Simulation summary

Formula & Case & Method & Remark & Core-level O 1s binding-energy shift (relative to its element's mean in the defect-free film) [eV] \\
\hline
low-density amorphous InGaZnO$_4$ (5.53 g/cm³) & O atom (of a hydroxyl; neighbours Zn at 1.94 Å (which has 4 O), Zn at 2.12 Å (4 O), In at 2.32 Å (5 O); H at 0.995 Å; 0.99 Å from the defect) at interstitial H (charge -1; as a hydroxyl; nearest metals Zn at 2.3 Å, Zn at 2.4 Å, Ga at 3.0 Å, In at 3.0 Å and Zn at 3.0 Å) & LAK ΔSCF on r²SCAN geometries & a learned potential made the glass; metals trap two of the electrons, and in HSE06 such forms are almost never as stable as charge +1; includes a lasting rearrangement of the glass; without the cell's charged background, about 0.2 eV higher per unit of positive charge & 0.65 \\